Calculations on Ta<sub>2</sub>Ir<sub>5</sub>RuGe<sub>4</sub> (space group I4/mmm, #139) with rev-vdW-DF2 (remark: doubtful: it includes the strain energy of another functional's geometry) yield an E<sub>f</sub> of -0.28 eV/atom. With DFT-LDA, we obtain for Rh<sub>4</sub>Zn<sub>3</sub>Sn (space group I4/mmm, #139) an E<sub>f</sub> of -0.49 eV/atom. With r2SCAN meta-GGA, we obtain for MgSc2Ni (space group P4/mmm) a volume per atom of 19.7 Å3/atom. With SG4, we obtain for CsY<sub>2</sub>TlTe<sub>4</sub> (space group P-6m2, #187) an E<sub>f</sub> of -1.17 eV/atom. With HSE06 hybrid DFT, we obtain for TiAg (space group Pm-3m, #221) (in the TiRu lattice) (remark: doubtful) a magnetic moment of 0.54 μ_B/atom. Calculations on MgBe<sub>4</sub>SSe<sub>4</sub> (space group R3m, #160) with r2SCAN meta-GGA yield an E<sub>f</sub> of -1.02 eV/atom. Calculations on Pb<sub>2</sub>ZrTiO<sub>6</sub> (space group P4/mmm, #123) with r2SCAN meta-GGA yield a mass per unit volume of 8.067 g/cm^3, an average nearest-neighbor distance of 2.149 angstrom, an a of 4.072 angstrom, a lattice parameter c of 8.061 angstrom and an average nearest-neighbor distance at the 12-coordinate Pb site of 2.871 angstrom. With r2SCAN meta-GGA, we obtain for AgCuF<sub>6</sub> (space group P312, #149) (shear strain of +3.6% between the [1-100] and [0001] directions) (remark: doubtful: two programs disagree under PBEsol) a longest Cu–X distance (X = first-shell neighbor) of 1.891 angstrom. With MACE-MPA-0 (machine-learned potential), we obtain for Hf3Sn5C4S2O2 (space group Pm) (remark: doubtful: it relaxed to a cell whose proportions differ from the given one's by over 8%) a lowest ω<sub>opt</sub>(Γ) (< 0 if imaginary) of 29.23 cm-1. With HSE06+D3(BJ), we obtain for C<sub>3</sub>H<sub>6</sub>N<sub>8</sub> (space group P-1, #2) a calculated band gap E<sub>g</sub> of 5.26 eV. Calculations on CoMnVS<sub>4</sub> (space group Cm, #8) (spin spiral, turn angle 120°) with AM05 (remark: doubtful: it includes the strain energy of another functional's geometry) yield a relative total energy (ferromagnetic start = 0) of 50.52 meV per Mn atom. With r2SCAN meta-GGA, we obtain for Nb<sub>5</sub>TaC<sub>3</sub>N<sub>3</sub> (space group P3m1, #156) a volume per atom of 11.2 Å3/atom.